First-principles data

| formula | symmetry | functional | bulk modulus [GPa] | experiment |
|---|---|---|---|---|
| MgHgO2 | P3m1, No. 156 | PET-OMat-S (machine-learned potential) | 90 | - |
| LaGaB2O6 | R3, No. 146 | MACE-MPA-0+D3(BJ) (machine-learned potential) | 102 | - |
| Hf5As5O2 | C2/m, No. 12 | SevenNet-0 (machine-learned potential) | 120 | - |
| InGa2As3 | P6_3mc, No. 186 | SevenNet-l3i5+D3(BJ) (machine-learned potential) | 56 | - |
| InS (indium(II) sulfide) | C2/m, No. 12 | PET-OMat-S+D3(BJ) (machine-learned potential) | 37 | - |
| hexagonal Gd2O3 | P-3m1 | PBE | 133 | Gd2O3 (cubic C-type, Ia-3): bulk modulus = 118 GPa (Birch-Murnaghan fit with free pressure derivative 13.9, uncertainty 21 GPa, high-pressure XRD) |
| PdPtNi2 | P4mm | EAM (force field) | 190 | - |
| Co2VSi6 | P-3m1 | PET-OMat-S (machine-learned potential) | 144 | - |